First-principles data

When Re$_{2}$SeTa$_{2}$Te$_{7}$ [P3m1, trigonal] (at 1.5 GPa) is calculated with optB88-vdW, the theoretical bandgap energy is 0.0 eV.
When Al$_{2}$O$_{6}$PbTi [I$\bar{4}$2m, tetragonal] (at 20 GPa) is calculated with PBEsol, the theoretical bandgap energy is 0.5 eV.
When α-LiAlO2 [R-3m] (+2.4% uniaxial strain along [1-100]) is calculated with GW (G₀W₀@PBE), the theoretical bandgap energy is 8.5 eV.
We ran RPBE on B4PN3 [P-43m] and found that its theoretical bandgap energy is 1.8 eV.
We ran PBE0@PBE on AlAs$_{2}$Ga$_{2}$Sb [Imm2, orthorhombic] (uniaxial strain ε = +1.5% along [100]) and found that its theoretical bandgap energy is 1.6 eV.
When Bi2FeAlO6 [P4/mmm, #123] (at 6 GPa) is calculated with PBEsol, the theoretical bandgap energy is 0.0 eV.
We ran AM05 on B1 CTi (at 4 GPa) and found that its theoretical bandgap energy is 0.0 eV.
We ran WC on GaS$_{2}$SbTe [Imm2, orthorhombic] (at 4 GPa) (remark: doubtful: the gap is so narrow that the bands may be crossed or inverted) and found that its theoretical bandgap energy is 0.0 eV.
We ran LDA on hexagonal BN and found that its theoretical bandgap energy is 3.4 eV. When it is measured, the band gap is 6.0 eV (hexagonal, direct).
When NbO$_{8}$Ta$_{2}$Ti [Immm, orthorhombic] (ε = +3% along [100], all other strain components zero) is calculated with r²SCAN, the theoretical bandgap energy is 0.0 eV.
We ran rSCAN on Cd4Pb2S3Se3 [P3m1] and found that its theoretical bandgap energy is 1.4 eV.
We ran PBEsol on CaGeHNi [P4/nmm, tetragonal] and found that its theoretical bandgap energy is 0.0 eV.
We ran HSE06@PBE on β-quartz O$_{2}$Si (ε$_{biax}$ = +1.5% in the (10$\bar{1}$0) plane) and found that its theoretical bandgap energy is 7.3 eV. In the lab, unstrained O2Si (amorphous, fused silica) shows a band gap of 9.0 eV (298 K).
We ran HSE06 on cubic diamond (C) and found that its theoretical bandgap energy is 5.3 eV. Experimentally, it has a band gap of 5.33 eV (diamond, indirect).
When θ-Al2O3 [C2/m] (-0.8% uniaxial strain along [010]) is calculated with HSE06@PBE, the theoretical bandgap energy is 6.8 eV. Experimentally, unstrained Al2O3 (θ, C2/m) has a band gap of 7.4 eV.
When GeSi3O8 [Immm] is calculated with GW (G₀W₀@PBEsol), the theoretical bandgap energy is 6.6 eV.
When Se$_{4}$SnTi [P$\bar{3}$m1, trigonal] is calculated with PBE+rVV10L, the theoretical bandgap energy is 0.0 eV.
We ran WC on CaF$_{2}$ [P4$_{2}$/mnm, tetragonal] (at 2.5 GPa) and found that its theoretical bandgap energy is 7.1 eV. Measurements on CaF2 (fluorite, Fm-3m) at ambient pressure find a band gap of 12.0 eV.
We ran HSE06 on an atomically thin sheet of InTe (ε$_{biax}$ = +2% in plane) and found that its theoretical bandgap energy is 1.6 eV.
We ran r²SCAN on Cd$_{2}$SeTe [P3m1, trigonal] and found that its theoretical bandgap energy is 0.7 eV.
We ran PBE on CoCr$_{2}$Ga [Fm$\bar{3}$m, cubic] and found that its theoretical bandgap energy is 0.0 eV.
When O$_{6}$SnSr$_{2}$Zr [Amm2, orthorhombic] is calculated with HSEsol, the theoretical bandgap energy is 4.3 eV.
When CaO$_{12}$PbSb$_{4}$ [P$\bar{3}$1m, trigonal] (ε = +2% along [1$\bar{1}$00], all other strain components zero) is calculated with LDA, the theoretical bandgap energy is 2.2 eV.
When O$_{6}$SnSr$_{2}$Ta [P4/mmm, tetragonal] is calculated with LDA, the theoretical bandgap energy is 0.0 eV.